First-principles data

r²SCAN+U gives KLiNp$_2$Br$_8$ in P$\bar{1}$ a V/N of 35.7 Å^3/atom.
r²SCAN+rVV10 gives CuNb$_2$Se$_6$ in C2/m a V/N of 22.1 Å^3/atom.
r2SCAN meta-GGA predicts that NaBiCd$_2$F$_8$ in I4/mmm has a bandgap (r2SCAN, SOC not included) of 4.58 eV.
r2SCAN meta-GGA predicts that ErRh3B2 in No. 191 has a ħω_p of 4.98 eV, an rms band velocity at the Fermi level of 5.94 ×10⁵ m/s, a ρ$_0$ × λ of 12.5 ×10⁻¹⁶ Ω m², a plasma frequency along the direction where it is lowest of 2.87 eV, a largest intraband plasma frequency of 7.61 eV and an electrical resistivity times electron mean free path (ρ·λ) for transport along the best axis of 5.72 ×10⁻¹⁶ Ω m².